Computed values

Calculations on the (110) Cu₃Ag₄ surface (space group C2/m) (film 10.9 angstroms in thickness) with HSE06 hybrid DFT yield an electronic density of states near the Fermi level (within about 0.2 eV) of 0.232 states/eV per atom.
Calculations on the (11-20) surface of MgNi4P2 (space group R-3m) (9.4 Å film) with DFT-LDA yield an electronic density of states near the Fermi level (within about 0.2 eV) of 0.676 states/eV per atom.
Calculations on CoHfSi (space group I4/mmm) with r2SCAN meta-GGA yield an electronic density of states near the Fermi level (within about 0.2 eV) of 0.551 states/eV per atom.
Calculations on the (100) Hf₂Si surface (space group I4/mcm) (film 13.0 angstroms in thickness) with HISS yield an electronic density of states near the Fermi level (within about 0.2 eV) of 0.390 states/eV per atom.
With HSE06 hybrid DFT, we obtain for the (110) Al₄Ni₅Sc surface (space group P4/mmm) (film 6.1 angstroms in thickness) an electronic density of states near the Fermi level (within about 0.2 eV) of 0.418 states/eV per atom.
With r2SCAN meta-GGA, we obtain for a slab model of the (110) surface of WVNbTa (ca. 11 Å thick, outermost niobium exchanged for titanium) an electronic density of states near the Fermi level (within about 0.2 eV) of 1.352 states/eV per atom.
Calculations on the (110) Pd₄RhY₅ surface (space group P4/mmm) (film 9.8 angstroms in thickness) with HSE06 hybrid DFT yield an electronic density of states near the Fermi level (within about 0.2 eV) of 0.497 states/eV per atom.
With DFT (PBEsol), we obtain for the (110) surface of NiZnAl4 (space group I41/amd) (10.2 Å film) an electronic density of states near the Fermi level (within about 0.2 eV) of 0.425 states/eV per atom.
With HISS, we obtain for the (110) Ni₂Co₃Si₅ surface (space group P4/mmm) (film 5.9 angstroms in thickness) an electronic density of states near the Fermi level (within about 0.2 eV) of 0.222 states/eV per atom.
Calculations on YGe (space group Pnma) with r2SCAN meta-GGA yield an electronic density of states near the Fermi level (within about 0.2 eV) of 0.421 states/eV per atom.
Calculations on the (100) Pt₂FeTi surface (space group I4/mmm) (film 3.8 angstroms in thickness) with WC (remark: doubtful) yield an electronic density of states near the Fermi level (within about 0.2 eV) of 1.074 states/eV per atom, an electron spin polarization in an energy window around E_F of -42.94 % and a largest local magnetic moment (spin contribution) of 3.041 Bohr magnetons.
With r2SCAN meta-GGA, we obtain for the (100) Ag₈Au surface (space group I4/mmm) (film 12.9 angstroms in thickness) (remark: doubtful) an electronic density of states near the Fermi level (within about 0.2 eV) of 0.258 states/eV per atom.